| Formula | Symmetry | Case | Method | Remark | Result |
|---|---|---|---|---|---|
| monoclinic BiVS<sub>4</sub> | P2/m | ε_[010] = -0.75%, uniaxial | PBE+D3(BJ) | - | total energy per atom referenced to zero strain 0.414 meV/atom; uniaxial stress (tension positive) -0.778 GPa |
| rhombohedral GeSi<sub>4</sub> | R-3m | (0001)-plane biaxial strain: -1.5%, cell clamped out of plane | GFN1-xTB (tight binding) | - | total energy per atom referenced to zero strain 6.646 meV/atom; half-trace of the in-plane stress tensor (compression negative) -3.307 GPa |
| hexagonal MnTe | P6<sub>3</sub>/mmc | ε_[11-20] = -1%, uniaxial | MACE-MPA-0 (machine-learned potential) | not the ground state | total energy per atom referenced to zero strain 0.340 meV/atom; uniaxial stress (tension positive) -0.455 GPa |
| monoclinic GeSi<sub>2</sub>O<sub>6</sub> | C2 | (001) in-plane biaxial strain of +1.5% | rigid-ion Morse (force field) | - | total energy per atom referenced to zero strain 1.366 meV/atom; half-trace of the in-plane stress tensor (compression negative) 1.043 GPa |
| rhombohedral Co<sub>3</sub>NiSi<sub>4</sub> | R3 | ε_[1-100] = -3%, uniaxial | GFN1-xTB (tight binding) | - | total energy per atom referenced to zero strain 5.401 meV/atom; uniaxial stress (tension positive) -4.815 GPa |
| monoclinic Cs<sub>2</sub>Pb<sub>2</sub>Cl<sub>3</sub>Br<sub>3</sub> | Cm | (100)-plane biaxial strain: +1.6%, cell clamped out of plane | PET-OMAD-S+D3(BJ) (machine-learned potential) | - | total energy per atom referenced to zero strain 2.796 meV/atom; half-trace of the in-plane stress tensor (compression negative) 0.724 GPa |
| monoclinic HfZrO<sub>4</sub> | P2<sub>1</sub>/m | (010) in-plane biaxial strain of -1.2% | DFT-PBE | - | total energy per atom referenced to zero strain 2.949 meV/atom; half-trace of the in-plane stress tensor (compression negative) -3.395 GPa |
| rhombohedral MgBi<sub>2</sub>TiO<sub>6</sub> | R3 | (0001)-plane biaxial strain: +1.6%, cell clamped out of plane | PET-OMat-S (machine-learned potential) | - | total energy per atom referenced to zero strain 5.938 meV/atom; half-trace of the in-plane stress tensor (compression negative) 4.403 GPa |
| monoclinic AuCu<sub>5</sub>Sn<sub>4</sub>Bi<sub>2</sub> | Cm | (001)-plane biaxial strain: -2.25%, cell clamped out of plane | PET-OMAD-S (machine-learned potential) | - | total energy per atom referenced to zero strain 12.21 meV/atom; half-trace of the in-plane stress tensor (compression negative) -4.660 GPa |
| monoclinic Cd<sub>2</sub>TeSe | Cm | +3% [010] uniaxial strain, lateral dimensions fixed | bond-order (force field) | - | total energy per atom referenced to zero strain 5.961 meV/atom; uniaxial stress (tension positive) 2.016 GPa |
| orthorhombic PbSnSTe | Pmm2 | (001) in-plane biaxial strain of +1% | DFT (LDA) | - | total energy per atom referenced to zero strain 1.650 meV/atom; half-trace of the in-plane stress tensor (compression negative) 0.921 GPa |
| rhombohedral Ti<sub>2</sub>CSi | R-3m | (10-10)-plane biaxial strain: +1.5%, cell clamped out of plane | MACE-MPA-0 (machine-learned potential) | - | total energy per atom referenced to zero strain 6.343 meV/atom; half-trace of the in-plane stress tensor (compression negative) 5.009 GPa |
| monoclinic CsSrCl<sub>3</sub> | Cm | ε_[100] = +1.5%, uniaxial | DFT-PBEsol | - | total energy per atom referenced to zero strain 0.367 meV/atom; uniaxial stress (tension positive) 0.240 GPa |
| tetragonal ScGeSbTe<sub>4</sub> | I-4m2 | (001) in-plane biaxial strain of -0.75% | PET-OMAD-S (machine-learned potential) | - | total energy per atom referenced to zero strain 1.410 meV/atom; half-trace of the in-plane stress tensor (compression negative) -1.046 GPa |
| rhombohedral FeCoSi<sub>4</sub> | R-3m | (0001) in-plane biaxial strain of +2.4% | MACE-MPA-0 (machine-learned potential) | - | total energy per atom referenced to zero strain 13.04 meV/atom; half-trace of the in-plane stress tensor (compression negative) 6.500 GPa |
| Ge3Si13 | Cm | +2% uniaxial strain along [100], other dimensions held | SevenNet-0 (machine-learned potential) | - | total energy per atom referenced to zero strain 3.616 meV/atom; uniaxial stress (tension positive) 2.721 GPa |
| Sc2H3P3O9 | P63/m | +2.4% biaxial strain in the (0001) plane | SevenNet-0 (machine-learned potential) | - | total energy per atom referenced to zero strain 2.243 meV/atom; half-trace of the in-plane stress tensor (compression negative) 0.874 GPa |
| In2Ga2PSb3 | Amm2 | +2.4% biaxial strain in the (001) plane, other dimensions held | DFT-PBEsol | - | total energy per atom referenced to zero strain 10.86 meV/atom; half-trace of the in-plane stress tensor (compression negative) 2.406 GPa |
| tetragonal In<sub>8</sub>PAs<sub>7</sub> | I-42m | (110) in-plane biaxial strain of -0.75% | DFT-PBEsol | - | total energy per atom referenced to zero strain 1.144 meV/atom; half-trace of the in-plane stress tensor (compression negative) -0.805 GPa |
| orthorhombic MgZn<sub>2</sub>Se<sub>3</sub> | Imm2 | ε_[001] = +4.5%, uniaxial | PET-OMat-S (machine-learned potential) | - | total energy per atom referenced to zero strain 6.550 meV/atom; uniaxial stress (tension positive) 1.982 GPa |
| I-AuBr | - | (001)-plane biaxial strain: +3%, cell clamped out of plane | MACE-MPA-0+D3(BJ) (machine-learned potential) | - | total energy per atom referenced to zero strain 5.502 meV/atom; half-trace of the in-plane stress tensor (compression negative) 0.962 GPa |
| tetragonal SnSi<sub>9</sub> | I-4m2 | ε_[001] = -1%, uniaxial | GFN1-xTB (tight binding) | - | total energy per atom referenced to zero strain 0.578 meV/atom; uniaxial stress (tension positive) -0.806 GPa |
| Mo4SSeTe6 | Pm | +1% uniaxial strain along [010], other dimensions held | MACE-MPA-0+D3(BJ) (machine-learned potential) | - | total energy per atom referenced to zero strain 0.852 meV/atom; uniaxial stress (tension positive) 1.157 GPa |
| half-Heusler ZrCoBi | - | -1.5% [001] uniaxial strain, lateral dimensions fixed | MACE-MPA-0 (machine-learned potential) | - | total energy per atom referenced to zero strain 3.899 meV/atom; uniaxial stress (tension positive) -4.269 GPa |